Ba2NbTiO6 (P4/mmm), +2% biaxial strain in the (110) plane by PBEsol => unit-cell parameter a 4.052 Å, c lattice constant 8.228 Å, density 6.288 g/cm3, average nearest-neighbor distance 2.189 Å, shortest Ti nearest-neighbour distance 2.026 Å, longest Ti–neighbour distance in the first coordination sphere 2.069 Å
TaTiRu2 (P4/mmm) by PBE => volume 15 Å3/atom
monoclinic Br4 Ca1 Cd1 (#12), on the lattice of CaCdCl4 by PBEsol+D3 => calculated minimum direct band gap 3.224 eV
Au5Pd3Sn8 (P-3m1), -0.75% biaxial strain in the (0001) plane by r²SCAN => volume 22 Å3/atom
trigonal Al1 In1 P2 (#156) by GFN1-xTB (tight binding) => volume 22 Å3/atom
In2GaAlS6 (R3) by PBE => directionally averaged hole effective mass (harmonic mean) 0.662 m0
tetragonal As1 Cl1 Mn2 (#99), +2.4% biaxial strain in the (001) plane, other dimensions held by rev-vdW-DF2 => net spin moment 0.0 μ_B/atom
monoclinic Cu2 O2 Pb1 (#15), +6.75% shear strain between [100] and [010] by PBE => average nearest-neighbor distance 1.954 Å, shortest Pb nearest-neighbour distance 2.311 Å, longest Pb–neighbour distance in the first coordination sphere 2.556 Å
orthorhombic Cl4 Cu1 Ni1 (#65) by PBE => ΔE_f -0.6 eV per atom
cubic O3 Ti1 Zn1 (#221), at 8 GPa by BLYP => volume 11 Å3/atom
zinc-blende SiGe by SCAN => calculated VBM–CBM gap 0.8 eV [measured: Si0.5Ge0.5 (alloy, amorphous): optical gap = 1.43 eV (film, hydrogenated a-Si,Ge:H, about 50 at.% Ge, magnetron sputtered, Tauc plot)]
rhombohedral Cd1 O3 Sn1 (#155), +3% biaxial strain in the (0001) plane by r²SCAN => volume 13 Å3/atom